Computed values

We ran r²SCAN+SOC on tetragonal Ru5TaSi4 (space group P4/mmm, #123) (at 2 GPa) and found that its volume is 13 Å³ per atom.
When tetragonal GaAuTe2 (space group I-42d, #122) is calculated with r²SCAN0, the volume is 29 Å³ per atom.
We ran AM05 on orthorhombic Cs2H2FCl3 (space group Fmm2, #42) and found that its volume is 29 Å³ per atom.
When InAlP2 (space group I-42d) is calculated with GFN1-xTB (tight binding), the volume is 24 Å³ per atom.